Calculated properties

- wurtzite ZnO with 8.33% Be on the cation sublattice, stress-free, one quasi-random Zn44Be4O48 cell: HSE06 (remark: not checked against measurements) a lattice parameter 3.200 Å, lattice constant c 5.144 Å
- wurtzite-structure Al0.67Sc0.33N containing 2.08 at.% magnesium and 2.08 at.% hafnium relative to total cations, stress-free, one quasi-random Al30Sc16HfMgN48 cell: r2SCAN (remark: not checked against measurements) a lattice parameter 3.282 Å, lattice constant c 5.014 Å
- zinc blende GaN with Ca on 4.17% of the cation sites and Ti on 4.17% of the cation sites, stress-free, one quasi-random Ga44Ca2Ti2N48 cell: r2SCAN+rVV10 (remark: not checked against measurements) a lattice parameter 4.524 Å
- AuGa2 (Fm-3m, cubic): PBEsol unit-cell parameter a 6.085 Å; vs expt.: a = 6.075 Å (fluorite type)
- (Al, Ta) co-doped rutile TiO2 with 2 Al and 2 Ta on Ti sites in 8 formula units, lowest arrangement found, stress-free, space group Imma, the ideal rutile cell's axes a ≤ b: r2SCAN+rVV10 (remark: not checked against measurements) unit cell parameter a 4.577 Å, lattice parameter b 4.577 Å, lattice parameter c 2.954 Å, V_f.u. 30.94 Å^3, largest cell-angle deviation Δθ_max from 90° 0.2 deg
- wurtzite GaN with 16.7% Y on the cation sublattice, (0001) film at -2% biaxial strain, one quasi-random Ga40Y8N48 cell: PBEsol (remark: not checked against measurements) a lattice parameter 3.222 Å, lattice constant c 5.336 Å
- 180° domain wall on the (11-20) plane in wurtzite Al0.875La0.125N, the armchair inversion boundary, one random arrangement of 240 sites: r2SCAN+rVV10 a-axis lattice parameter (single domain) 3.211 Å, c_single-domain 5.134 Å
- Ba-doped SrTiO3 perovskite (4 Ba replacing Sr per 8 f.u.), one quasi-random cell, (001) film at -3% biaxial strain, space group P42mc, pseudocubic axes a ≤ b: PBEsol (remark: not checked against measurements; for one orientation of the dopants) unit cell parameter a 3.823 Å, lattice parameter b 3.823 Å, lattice parameter c 4.159 Å, V_f.u. 60.78 Å^3, ⟨B–X–B⟩ angle (B = octahedral cation, X = bridging anion) 168.8 deg